| Compound | Space group | Case | Functional | Computed band-gap energy [eV] | measured |
|---|---|---|---|---|---|
| Fe2PtMnNi4 | P4/mmm | - | HISS | 0.00 | - |
| monoclinic Ag₂CO₃ | - | under uniaxial strain of +2% in the [001] direction, other dimensions fixed | MGGAC | 1.04 | unstrained Ag2CO3 (monoclinic, P21/m): band gap = 2.5 eV |
| Br | Cmce | - | HSE06+D3 | 2.93 | - |
| FeHgLa₂O₆ | R-3, rhombohedral | - | DFT-PBEsol | 0.00 | - |
| AuCo₄Cu₅Hf₆ | Amm2, orthorhombic | - | hybrid DFT (HSE06) | 0.00 | - |
| Co₂HfNiO₆ | R3, rhombohedral | under biaxial strain of +0.8% in the (0001) plane | hybrid DFT (HSE06) | 2.77 | - |
| Lu2SeO5 | Aem2 | on the lattice of Bi2SeO5 | HSE06+D3(BJ) | 5.59 | - |
| AlAs₂In₃Sb₂ | P3m1, trigonal | - | PBE0 | 0.76 | - |
| Mo₂O₈Zr | C2/m, monoclinic | under uniaxial strain of +1.6% in the [001] direction, other dimensions fixed | RS-DDH | 4.87 | - |
| Cu₂GaInS₄ | I-42m, tetragonal | under 6 GPa pressure | hybrid DFT (HSE06) | 1.74 | - |
| HgBe2Te3 | Imm2 | - | MN15 | 3.37 | - |
| Al3B2As5 | Imm2 | - | DFT (r2SCAN) | 1.02 | - |